Computed values

Ni2Ge [P63/mmc], at 9 GPa by GGA-PBEsol => mean density of states in a window of roughly ±0.2 eV centred on E_F 0.567 states/eV per atom